monoclinic Ga1 N2 Sc1 (No. 10)
functional: DFT-PBEsol
remark: without LO-TO splitting
highest zone-center phonon frequency: 692 cm⁻¹

tetragonal Co1 Mo2 Nb3 (No. 123)
functional: HSE12
remark: without LO-TO splitting
highest zone-center phonon frequency: 278 cm⁻¹

IrCu2Al3 (Cmmm)
functional: DFT-PBEsol
remark: without LO-TO splitting
highest zone-center phonon frequency: 352 cm⁻¹

As4Se3Te3 (Cm), -3% biaxial strain in the (100) plane, other dimensions held
functional: PET-OMAD-S+D3(BJ) (machine-learned potential)
remark: without LO-TO splitting
highest zone-center phonon frequency: 235 cm⁻¹

trigonal Al3 As1 B1 P3 (No. 156)
functional: r²SCAN+D3(BJ)
remark: without LO-TO splitting
highest zone-center phonon frequency: 698 cm⁻¹

tetragonal Ga2 Si1 Te1 (No. 122)
functional: DFT-PBEsol
remark: without LO-TO splitting
highest zone-center phonon frequency: 406 cm⁻¹

orthorhombic Ru1 Si2 Ti2 (No. 71), (001) plane strained biaxially by +0.8%
functional: DFT-PBEsol
remark: without LO-TO splitting
highest zone-center phonon frequency: 493 cm⁻¹

cubic Cr2 W1 (No. 227)
functional: DFT-r2SCAN
remark: without LO-TO splitting
highest zone-center phonon frequency: 437 cm⁻¹